First-principles data

Compound, Case, Theory, Minimum H(molecule)–C(inhibitor) distance [Å], Height of the precursor's Ru relative to the undisturbed layer's topmost non-H atom [Å], net Bader charge on the adsorbed molecule [e]
pristine (100) surface of TiN, "(1-ethyl-1,4-cyclohexadiene)(ethylbenzene)ruthenium adsorbed on a full inhibitor layer of 3-hexyne (bound by hexyne → C6H9* + ½ H2; 2.8 per nm²), 1.78 nm² surface unit cell", r2SCAN+rVV10, 2.47, 2.4, 0.00